First-principles data

[HSE06 ΔSCF] Si(001) with an overlayer of SiO2, added S atom (bonded to 1 Si at 2.05 Å; 0.6 Å into the amorphous SiO2 from the interface) at a Si dangling bond (backed by three Si, a model of the Pb1 centre) with added S (charge -1; at the interface) in a stack (remark: atoms' shifts narrowly missed their lab check; one small model of the interface): S 2p3/2 BE (vs. Si VBM, calibrated to one measured peak) = 158.78 eV
[r2SCAN molecular dynamics] HfO2, hafnium recoil atom, monoclinic baddeleyite structure, axes a < b < c, β = 99°, bonded to 7 O, 192-atom cell at 0 K, kicked about 3° off [-100], 46° from pointing at a bonded neighbour, on a line that passes 0.9 Å from the O atom 3.4 Å ahead, one trajectory after a recoil of 46.9 eV: number of surviving Hf vacancies = 1, number of surviving O vacancies = 0.00, final N_int + N_off-site + N_antisite = 2, number of atoms relocated to another lattice site of their own species = 0.00, final displacement of the primary knock-on atom = 4.4 Å
[r2SCAN] α-Al2O3 [R-3c], interstitial Mo, net spin 1 μB at charge +5 and 2 μB at charge +4 (remark: the same atoms are lower as another defect; an unsure charge correction; one charge would lose its carrier to a band; such energies were too low in their lab check): vertical transition energy for radiative electron capture, initial charge state +5 = 6.22 eV, E_abs for hole photoemission to the valence band from q = +5 (vertical) = 0.93 eV
[DD-RSH-CAM] cubic SrTiO3 [Pm-3m], Nb on Sr's site (remark: a further charge may be stable): upper limit of the stable charge-state range = 3 e, lowest stable charge state = 0.00 e
[r2SCAN with half a core hole] non-crystalline In–Ga–Zn oxide with [In]:[Ga]:[Zn] = 2:1:2, O atom (of a hydroxyl; neighbours Zn at 1.96 Å (which has 4 O), Zn at 2.01 Å (4 O), In at 2.28 Å (6 O); H at 0.981 Å; 0.98 Å from the defect) at interstitial H (charge +1; as a hydroxyl; nearest metals Zn at 2.5 Å, Zn at 2.5 Å, Ga at 2.5 Å, In at 2.7 Å and In at 3.2 Å) (remark: such values missed their lab check; a learned potential made the glass): chemical shift of the O K absorption edge onset vs. the same atom with the defect absent = 2.91 eV, O K-edge NEXAFS centroid shift referenced to the same atom without the defect = 1.32 eV
[PBEsol] Ir [No. 225], Co impurity on the (111) surface, unreconstructed, with the B step (close-packed, with a triangular microfacet), on the vicinal (332) surface with terraces 12.5 Å wide, one Co per 8.1 Å of step, with Co in place of a top-layer Ir atom at the step's foot: height relative to the unrelaxed step edge = -2.21 Å, lateral distance from the unrelaxed step edge (positive towards the lower terrace) = 0.82 Å, d_min(Co-Ir) = 2.61 Å
[r2SCAN ΔSCF] cubic Sc2O3 [Ia-3], N on O's site next to interstitial H, charge 0, atom: N with 1 H at 1.03 Å, 4 Sc at 2.14 to 2.21 Å and 1 O at 2.76 Å, part of the defect (remark: such values missed their lab check): N 1s binding energy minus that of nitrogen substituting for oxygen in charge state -1 = 1.78 eV, N 1s BE shift due to initial-state effects, relative to the N-on-O defect at q = -1 = 1.25 eV, final-state relaxation contribution to the N 1s BE shift (reference: N on the O sublattice at charge -1) = 0.53 eV
[rev-vdW-DF2] saturated AlN(10-10) with one Al–NH2 bond per topmost Al and one N–H bond per topmost N, band of the scissor of NH2 bonded to Al (mixed with the scissor of NH2 bonded to Hf; 4 modes per cell) at the reacting site before the step N-H* + N-Hf(NH2)3* → (N)2Hf(NH2)2* + NH3 (earlier: HfCl4 binds at N-H and loses Cl as HCl, then NH3 replaces the grafted group's Cl with NH2, releasing HCl (three times)), 0.9 nm² cell (remark: not checked against measurements): surface-normal component of the infrared intensity per cell = 40 km/mol
[HSE06] tetragonal (P42/nmc) Hf0.75Zr0.25O2 with Gd on 6.25% of the cation sites and compensating vacancies on 1.56% of the O sites, stress-free, one quasi-random Hf23Zr7Gd2O63 cell (remark: not checked against measurements): mean electronic dielectric constant = 4.48
[r2SCAN with half a core hole] non-crystalline Ga-Zn oxide of metal composition Ga:Zn = 5:1, mean spectrum of 8 random O atoms, defect-free, quenched sample 4, 1 eV broadening, energy scale calibrated to ZnO's measured peak (remark: not checked against measurements; a learned potential made the glass): O K-edge peak absorption cross section (single peak) = 1.10 Mb
[ωB97M-V/SMD//B3LYP-D4] the aqueous cleavage of the Si-N bond of Si(NH2)2(OH)-NHSiH3 (a cluster model of silicon nitride) by F⁻, 6 further explicit waters, etchant at 1 mol/L, associative path (remark: this method missed its lab check): electronic energy of the exit-channel complex relative to the separated-reactant asymptote = -74.0 kJ/mol
[LAK on r2SCAN geometries] ZnTe (F-43m) with Cu on 6.25% of the Zn sites (1.1×10²¹ cm⁻³), periodic array of neutral dopants, at the undoped r2SCAN+rVV10 lattice, no spin-orbit coupling (remark: the same calculation in HSE06 missed its lab check): shift of the absorption edge to higher energy = 0.246 eV